Simulation summary

crystal, space group, system, method, remark, WF [eV]
(110) Al3Co2Mn surface, P4/mmm, 6.0 Å thick, HSE12s, doubtful, 4.6
(100) Al2AuZr2 surface, P4/mbm, 9.8 Å thick, r²SCAN, -, 3.8
Ir4Zn5, I4/mmm, "(110) surface, 22.5 Å film", r²SCAN, -, 5.1
ZrTaSnSe6, Cm, "sheet, 1 layer", vdW-DF-C09, doubtful, 5.5
(11-20) ZnNiCaSr surface, R3m, 6.3 Å thick, GGA-PBEsol, -, 3.1
CaYPd4Al2, P-6m2, "(11-20) surface, 4.3 Å film", r²SCAN, -, 3.7
(10-10) Zn2Ni3Zr surface, P-3m1, 3.6 Å thick, r2SCAN+rVV10, -, 3.5
Hf3Zr2Mn, Cmmm, "(100) surface, 9.7 Å film", r2SCAN+rVV10, -, 4.0
CrLaAs2, -, "(11-20) surface slab, film thickness ~8 Å, plane indexed on the ordered lattice, Pr replacing the outermost La atoms", GGA-PBEsol, -, 3.8
MoPt, P4/mmm, "(101) surface, 6.8 Å film", HSE, -, 5.2
Pt2IrS6, C2/m, "two-dimensional structure, number of layers: 1", r2SCAN+SOC, -, 6.2
(11-20) NiFe2Mn surface, P-6m2, 4.9 Å thick, GGA-PBEsol, "doubtful: the cells may differ in a second way, such as a distortion that only some of them made, so their differences needn't come from the stated change", 4.0
TaRu2, I41/amd, "(001) surface, 6.0 Å film", BEEF-vdW, -, 5.1
(001) Au2Nb surface, Cmcm, 12.0 Å thick, GGA-PBEsol, -, 4.9
MoCoGe, Pnma, "(001) surface, 10.4 Å film", HSE, -, 4.4
(100) W5NbTa2 surface, I4/mmm, 6.8 Å thick, HSE, -, 4.9
BaPt2GeBi, P21/m, "(010) surface, 9.3 Å film", HSE, -, 3.5
(010) Cu7Pt3 surface, C2/m, 7.5 Å thick, optPBE-vdW, -, 5.1
CuAuYSi2, -, "(100) surface slab, thickness ~10 Å, Cd replacing the outermost Au atoms", optB88-vdW, -, 4.6
(110) Zr4HfN surface, P-1, 11.1 Å thick, GGA-PBEsol, -, 3.6
(10-10) VCaGe3 surface, P6_3/mmc, 15.9 Å thick, GGA-PBEsol, -, 4.2
Pd8Au3, C2/m, "(100) surface, 8.5 Å film", SG4, -, 4.9
LaIrAs2, R-3m, "(11-20) surface, 10.2 Å film", optB88-vdW, -, 3.9
NiPtO2, -, "(11-20) surface slab, film thickness ~7 Å, plane indexed on the ordered lattice", r²SCAN, not the ground state, 4.7